DFT results

Crystal; Space group; Case; Functional; Result
Sr2Ge2Se5; P2_1/c; -; r2SCAN+rVV10; VB1–VB2 splitting 0.00 eV
francium neptunium selenide (FrNpSe2); P6_3/mmc; -; hybrid DFT (HSE06); computed minimum direct band gap 1.68 eV
thallium uranium fluoride (Tl3UF7); Cm; -; hybrid DFT (HSE06); size of the largest magnetic moment inside any uranium atomic sphere 1.66 Bohr magnetons
BaCo2GeP; I4mm; -; DFT (r2SCAN); "absorption cross section per unit volume of a small sphere in water from 400 to 700 nm 19 μm²/μm³; absorption cross section per unit volume of a small sphere in water from 700 to 1350 nm 7.3 μm²/μm³"
AgPdIrO4; Imma; -; hybrid DFT (HSE06); size of the largest magnetic moment inside any iridium atomic sphere 0.74 Bohr magnetons
Mg3Ag2Sn; P4/mmm; -; DFT (r2SCAN); "width of the hyperbolic frequency range 0.00 eV; ⟨ε2^inter⟩ (800–2500 nm) 52"
manganese iron boride (MnFeB); P-1; -; DFT (r2SCAN); ρλ figure of merit along the worst transport axis 30.9 ×10⁻¹⁶ Ω m²
intermetallic SrPd2GaSn; P4/nmm; -; DFT (r2SCAN); "⟨q_Bader⟩(Sr) 1.42 e; ⟨q_Bader⟩(Pd) -0.89 e; ⟨q_Bader⟩(Ga) 0.21 e; ⟨q_Bader⟩(Sn) 0.15 e"
intermetallic Hf5Fe4Ir; P4/mmm; Mössbauer signal from 193Ir nuclei; DFT (r2SCAN); isomer shift at Ir nuclei with respect to a metallic Ir absorber 1.28 mm/s
magnesium chromium oxide (Mg6CrO8); Fm-3m; -; r2SCAN+U; effective mass of electrons 8.60 m0
intermetallic CaLaRhPd; Amm2; -; DFT (r2SCAN); "absorption cross section per unit volume of a small sphere in water from 400 to 700 nm 16 μm²/μm³; absorption cross section per unit volume of a small sphere in water from 700 to 1350 nm 5.1 μm²/μm³"
Ba3SbP; Cmmm; -; hybrid DFT (HSE06); computed E_gap 0.34 eV
AcPdGa; P-6m2; -; DFT (r2SCAN); "interband imaginary permittivity ε″ at 3 eV 6.3; interband imaginary permittivity ε″ at 5 eV 5.0"
sodium barium cerium bromide (Na2BaCeBr8); P2/m; -; hybrid DFT (HSE06); computed E_gap 1.44 eV
PbSnPoSe; R3m; -; r2SCAN+rVV10 shifted to the HSE06 gap; "computed excess of the optical onset over the energy gap 0.17 eV; direct absorption edge (α = 10 μm⁻¹) 1.04 eV; α_direct at λ = 589 nm 120 per μm; limiting efficiency of a 0.5-micrometre-thick solar cell based on the direct absorption spectrum 3.8 %"
barium lanthanum iridium oxide (Ba3LaIrO6); R-3c; -; DFT (r2SCAN); "B/G ratio 2.16; longitudinal wave velocity 4.74 km/s; shear wave velocity 2.54 km/s; average sound velocity 2.83 km/s; Debye temperature TD 329 K; κph,min 0.83 W/mK"